First-principles data

At the HSE06 on r2SCAN+rVV10 geometries level, (Be, Ge)-codoped w-GaN with Be on 8.33% and Ge on 8.33% of cation sites (stress-free, one quasi-random Ga40Be4Ge4N48 cell, lowest unconstrained path found for polarization reversal in 48 formula units) (remark: not checked against measurements) shows an activation barrier for ferroelectric switching of 101.0 meV per formula unit.
At the r2SCAN+rVV10 level, Zn_2 cluster on the clean GaN(10-10) surface (lowest form found, unreacted with the surface) (remark: this method missed its lab check) shows a per-atom dissociation energy of the supported cluster into isolated adatoms of -0.02 eV, a detachment energy of one atom to an isolated adatom of -0.05 eV, an energy per atom relative to the bulk metal of 0.51 eV and a cohesive energy per atom of the adsorbed cluster, including its bonding to the surface, vs. free atoms (positive = bound) of 1.18 eV.
At the transition-state theory on PBEsol with r2SCAN+rVV10's prefactor level, a single Pt atom adsorbed at the B step edge (triangular microfacet) of Os(0001) (remark: the same calculation in r2SCAN+rVV10 missed its lab check on barriers) shows a jump rate per path over the step edge to the lower terrace at 25 °C of 4.9e+06 s⁻¹, a jump rate per path over the step edge to the lower terrace at 100 °C of 5.8e+07 s⁻¹, a jump rate per path over the step edge to the lower terrace at 250 °C of 9.7e+08 s⁻¹ and a jump rate per path over the step edge to the lower terrace at 400 °C of 4.6e+09 s⁻¹.
According to r2SCAN on HSE06 geometries, interstitial Ta in zinc-blende GaAs (F-43m) (charge +1, spin 1, about C3v symmetry, nucleus: Ga with 4 As at 2.38 to 2.55 Å and 1 Ta at 2.69 Å, 2.69 Å from the atom with the most spin, mean of 3 alike) has a ∫(ρ↑ − ρ↓) dV over the atom's Voronoi cell of 0.044 electrons.
According to GGA-PBEsol, Zn4 cluster on Mo(110) (lowest form found, unreacted with the surface) (remark: the same calculation in r2SCAN+rVV10 missed its lab check) has a per-atom dissociation energy of the supported cluster into isolated adatoms of 0.19 eV, a detachment energy of one atom to an isolated adatom of 0.28 eV, an energy per atom relative to the bulk metal of -0.43 eV, a cohesive energy per atom of the adsorbed cluster, including its bonding to the surface, vs. free atoms (positive = bound) of 2.01 eV and an energy required to break up into separate 2- and 2-atom clusters on the surface of 0.35 eV.
At the DD-PBE0 on HSE06 geometries level, Ti on Hf's site next to a vacancy of Hf in HfSiO4 (I41/amd) (charge -1, spin 1/2, about C1 symmetry, nucleus: O with 1 Si at 1.69 Å and 1 Hf at 2.36 Å, with the most spin) (remark: this charge is never the stable one) shows an isotropic part of the ¹⁷O hyperfine tensor of -43.9 MHz, a ¹⁷O anisotropic hfi parameter (A∥ − a)/2 of -131 MHz, a nuclear quadrupole coupling constant of ¹⁷O of -14.8 MHz and a ∫(ρ↑ − ρ↓) dV over the atom's Voronoi cell of 0.884 electrons.
According to r2SCAN meta-GGA, Cl diffusion along the Σ3 (112)[1-10] symmetric tilt grain boundary in fcc Rh (remark: this method missed its lab check; may depend on the cell's width) has an activation energy in the easiest direction minus the bulk value of -1.32 eV and a segregation-corrected activation energy difference, Qgb + E_seg − Q_bulk (easiest direction) of -2.45 eV.
According to r2SCAN ΔSCF on r2SCAN+rVV10 geometries, a C atom (in C9H21O3Ti; bonded to 3 H and C; one of 6 alike) of the adsorbed product of the step Ti(OiPr)4 → Ti(OiPr)3* + OiPr* on clean anatase TiO2(101) (coverage 0.86 per nm²) (remark: its lab check passed, but had no case like this; the product may have lower forms) has a C 1s binding energy (referenced to the vacuum level of the adsorbate-free surface, calibrated to one measured line) of 290.31 eV.
At the optB88-vdW//rev-vdW-DF2 level, the NiSi(010) surface step CH3NCHC(CH2)OH(ad) → CH3NCHC(CH2)O(ad) + H(ad) (Ni/Si-terminated, cell edges b < a < c) (remark: the same calculation in rev-vdW-DF2 missed its lab check) shows an intrinsic activation energy of the surface step, from the adsorbed reactant of 0.32 eV and a transition-state level on the energy profile, with the gas-phase reactant as zero of -2.36 eV.
According to harmonic transition-state theory on optB88-vdW//rev-vdW-DF2, H loss from Si2H6* to give SiH3SiH2* and H* on the Si-terminated (112) facet of tetragonal-phase MoSi2 already carrying 6.5 Br adatoms per nm² (1.24 nm² cell) (remark: the same calculation in rev-vdW-DF2 missed its lab check on clean surfaces' barriers; the surface itself rearranges; the layer has a lower arrangement that the search missed) has a log10 k_fwd (s⁻¹) at 200 °C of 0.9, a log10 k_fwd (s⁻¹) at 300 °C of 2.7 and a log10 k_fwd (s⁻¹) at 400 °C of 4.0.
According to HSE06 hybrid DFT, diffusion of interstitial Zr in α-quartz germanium dioxide (path: the lowest for long-range travel along one line, charge +4) (remark: a rival form or path lies close; not checked against measurements) has a volume of migration, defined as +∂Em/∂p of 8.3 Å^3, a strain derivative of the migration barrier for biaxial strain in the (001) plane (tensile positive) of -74 meV/%, a (∂Em/∂ε)_min over orientations, uniaxial stress along [100], tension positive of -51 meV/% and a largest (most positive) strain coefficient of the migration energy among orientations, under uniaxial tension along [100] of -1 meV/%.
At the harmonic transition-state theory on r2SCAN+rVV10//rev-vdW-DF2 level, loss of one H from BH2OC(CH3)(CHC(CH3)(O))* to form BHOC(CH3)(CHC(CH3)(O))* and H* on cobalt (0001) (remark: the same calculation in rev-vdW-DF2 missed its lab check on barriers; a lower, chelated state may have been missed) shows a log10 k_fwd (s⁻¹) at 200 °C of 9.6, a log10 k_fwd (s⁻¹) at 300 °C of 10.3 and a log10 k_fwd (s⁻¹) at 400 °C of 10.8.
At the r2SCAN on HSE06 geometries level, a vacancy on the O sublattice next to Ca on the Al site (V_O–Ca_Al) in α-alumina (charge +2, spin 1/2, about C1 symmetry, nucleus: Ca with 8 O at 2.10 to 2.79 Å, part of the defect, 2.78 Å from the atom with the most spin) (remark: the isotropic part lacks core polarization) shows an isotropic ⁴³Ca hyperfine coupling a of 2.42 MHz and an anisotropic ⁴³Ca hyperfine constant b (A∥ = a + 2b) of -0.19 MHz.
At the r2SCAN with semicore states level, an O atom (bonded to 2 In, 1 Ga and 1 Zn at 2.06 to 2.22 Å) in amorphous phase of In-Ga-Zn-O with 2:3:1 cation stoichiometry (defect-free, quenched sample 8) (remark: such values missed their lab check; a learned potential made the glass) shows a C_Q(¹⁷O) of -1.73 MHz.
According to RPBE ΔSCF on r2SCAN+rVV10 geometries, a surface Ta atom (bonded to 10 Ta, and to Ge of the adsorbate; 0.1 Å above the adsorbate-free surface's top heavy atom) beside reacted GeH4 (split into GeH (on Ta) and 3 × H (on Ta)) on clean Ta(110) surface (coverage 0.81 per nm²) (remark: its lab check passed, but had no case like this; other products may be lower) has a Ta 4f7/2 binding energy (referenced to the Fermi level, calibrated to one measured line) of 22.04 eV and a ΔBE(Ta 4f7/2) vs. the substrate peak of 0.47 eV.
According to HSE06 hybrid DFT, an interstitial H atom next to Te on the P site (H_i–Te_P) in zinc-blende gallium phosphide (charge +1, spin 1/2, about Cs symmetry, nucleus: Ga with 3 P at 2.32 to 2.36 Å, 1 H at 2.61 Å and 1 Te at 2.66 Å, 3.69 Å from the atom with the most spin) (remark: this charge is never the stable one) has a ∫(ρ↑ − ρ↓) dV over the atom's Voronoi cell of 0.042 electrons, a s-orbital spin population in the atom's PAW sphere of 0.020 electrons, a net p-electron spin within the atom's projector augmented-wave sphere of 0.026 electrons and an integrated d spin density inside the atomic PAW sphere of 0.001 electrons.
According to HISS + transition-state theory with a kT/h prefactor, a normal As-As bond close to the interface between Al2O3 and the As-terminated In0.5Ga0.5As(001) surface (1.2 Å into the In0.5Ga0.5As from interface 2, the lower As-terminated (001) face of In0.5Ga0.5As against Al2O3, total charge 0, reaction: among the atoms of As-As + HF, a step that breaks As-H, As-As and Al-F and forms As-As, As-H, Al-O, Al-F, O-Al and Al-F) (remark: one path at one site in one model; a more direct path may be much lower; not checked against measurements) has a lg(kf/s⁻¹), ZPE-corrected, at 125 °C of -3.6, a lg(kf/s⁻¹), ZPE-corrected, at 400 °C of 3.4, a log10 kr (s⁻¹, ZPE-corrected, T = 125 °C) of -15.8 and a log10 kr (s⁻¹, ZPE-corrected, T = 400 °C) of -3.9.
At the r2SCAN+rVV10 level, a Si atom (bonded to 2 H and 2 I) of intact adsorbed SiH2I2 on bare β-Si3N4(0001) (coverage 0.67 per nm²) (remark: the surface is metastable, as it has a lower form; at best metastable, as a reacted form is lower) shows a minimum Si–H bond length of 1.47 angstrom, a largest bonded Si–H distance of 1.48 angstrom, a minimum Si–I bond length of 2.49 angstrom, a largest bonded Si–I distance of 2.51 angstrom and a z coordinate relative to the highest non-hydrogen atom of the slab without adsorbate of 2.9 angstrom.
According to GGA-PBEsol, Co substituting for Al at the Σ9 (221)[1-10] symmetric tilt grain boundary in CsCl-type NiAl (4.06 solute atoms per nm²) (remark: a lower structure may exist) has a Co dopant magnetic moment of 1.21 μ_B.
According to r2SCAN meta-GGA, an In atom (bonded to 6 O; 3.68 Å from the defect) at an O vacancy (charge 0; the missing O was bonded to 4 In; nearest metals In at 2.0 Å, In at 2.0 Å, In at 2.5 Å, In at 2.6 Å and In at 3.3 Å) in amorphous oxide of In and Zn in the atomic ratio 2:1 (remark: such values missed their lab check, which had only other elements; a learned potential made the glass; it may ionize in a larger cell; includes a lasting rearrangement of the glass) has a ¹¹⁵In nuclear quadrupole coupling constant (C_Q) of -195 MHz and an electric-field-gradient (EFG) asymmetry η of 0.35.
According to rev-vdW-DF2, an ordered monolayer of the silanetriol C10H7F17O3Si (O-H* + R-Si(OH)3 → O-Si(OH)2R* + H2O, R = 1H,1H,2H,2H-perfluorodecyl) on hydroxylated rutile SnO2(110), with 4.7 terminal OH and 4.7 bridging OH per nm² (3.11 molecules per nm², 2 per cell) (remark: not checked against measurements; sensitive to the slab's thickness; the silanes aren't cross-linked) has a grafting energy per molecule from the vapour onto the ungrafted surface (favourable when negative) of -1.16 eV and a SAM formation energy per area vs the unfunctionalized surface and gas-phase precursor (favorable when negative) of -3.6 eV/nm².
According to r2SCAN meta-GGA, a Ga atom (bonded to 5 O; 3.94 Å from the defect) at interstitial H (charge -1; as a hydroxyl; nearest metals Zn at 2.5 Å, Zn at 2.5 Å, Zn at 3.3 Å, Zn at 3.4 Å and Zn at 3.6 Å) in amorphous oxide of Ga and Zn in the atomic ratio 1:5 (remark: such values missed their lab check; a learned potential made the glass; it may ionize in a larger cell; metals trap two of the electrons, and in HSE06 such forms are almost never as stable as charge +1) has a quadrupole interaction constant C_Q of the ⁷¹Ga nucleus of 8.6 MHz and an electric-field-gradient (EFG) asymmetry η of 0.52.
According to r2SCAN meta-GGA, Tc on the In site (Tc_In) in zinc-blende indium phosphide (F-43m) (net spin 1 μB at charge +1 and 0 μB at charge 0) (remark: this method missed its lab check) has a (0/+1) donor level above the valence band of 0.26 eV and a (0/+1) donor level below the conduction band of 0.77 eV.
According to G0W0@ωB97X-D3(BJ)//ωB97X-D3(BJ), gaseous Y(NMe2)2(OH) (name: bis(dimethylamido)(hydroxo)yttrium) (remark: not checked against measurements) has an electron binding energy of occupied level 13, numbered downward from the highest with degenerate levels taken together of 19.4 eV, an electron binding energy of occupied level 14, numbered downward from the highest with degenerate levels taken together of 22.4 eV, an electron binding energy of occupied level 15, numbered downward from the highest with degenerate levels taken together of 26.5 eV, an electron binding energy of occupied level 16, numbered downward from the highest with degenerate levels taken together of 28.3 eV, an electron binding energy of occupied level 17, numbered downward from the highest with degenerate levels taken together of 31.5 eV and an electron binding energy of occupied level 18, numbered downward from the highest with degenerate levels taken together of 32.0 eV.